Simulation summary

Within HSE06 on r2SCAN geometries, a Ga atom (neighbours O at 1.80, 1.87, 1.87 and 1.89 Å; nearest metal Ga at 3.12 Å; 3.16 Å from the defect) at interstitial H (charge 0; as H on metal; nearest metals Zn at 1.9 Å, In at 2.7 Å, Ga at 2.9 Å, Ga at 3.2 Å and In at 3.2 Å) in InGaZnO4 in the amorphous phase (remark: a learned potential made the glass; the structure isn't a minimum in HSE06; this method's Ga and In couplings were 30 to 70% too small in two measured radicals; the isotropic part lacks core polarization; this form is never the stable one in HSE06) is found to have an isotropic ⁶⁹Ga hyperfine coupling of -16.6 MHz, a principal ⁶⁹Ga hyperfine value (smallest in size) of -15.6 MHz, a principal ⁶⁹Ga hyperfine value (middle in size) of -16.8 MHz and a principal ⁶⁹Ga hyperfine value (largest in size) of -17.4 MHz.
Within LAK on r2SCAN geometries, a Ga atom (neighbours O at 1.83, 1.93 and 2.05 Å; nearest metal Ga at 3.18 Å; 1.82 Å from the defect) with the most spin in its sphere at an O vacancy (charge +1; the missing O was bonded to 3 Ga; nearest metals Ga at 1.8 Å, Ga at 2.1 Å, Ga at 2.6 Å, Ga at 3.1 Å and Ga at 3.1 Å) in gallium zinc oxide (amorphous, 5 Ga per 1 Zn) (remark: not checked against measurements; a learned potential made the glass; the isotropic part lacks core polarization; this form is never the stable one in HSE06) is found to have an isotropic ⁶⁹Ga hyperfine coupling of 4417 MHz, a principal ⁶⁹Ga hyperfine value (smallest in size) of 4341 MHz, a principal ⁶⁹Ga hyperfine value (middle in size) of 4341 MHz and a principal ⁶⁹Ga hyperfine value (largest in size) of 4569 MHz.
Within DFT (r2SCAN), a Ga atom (neighbours O at 1.82, 1.88, 1.89 and 1.92 Å; nearest metal Ga at 3.15 Å; 4.19 Å from the defect) at an O vacancy (charge +1; the missing O was bonded to 3 Ga; nearest metals Ga at 1.8 Å, Ga at 1.8 Å, Ga at 2.8 Å, Ga at 3.1 Å and Ga at 3.6 Å) in Ga2O3 in the amorphous phase (remark: not checked against measurements; a learned potential made the glass; this method's Ga and In couplings were 30 to 70% too small in two measured radicals; the isotropic part lacks core polarization; this form is never the stable one in HSE06) is found to have an isotropic ⁶⁹Ga hyperfine coupling of 67.3 MHz, a principal ⁶⁹Ga hyperfine value (smallest in size) of 64.2 MHz, a principal ⁶⁹Ga hyperfine value (middle in size) of 64.3 MHz and a principal ⁶⁹Ga hyperfine value (largest in size) of 73.3 MHz.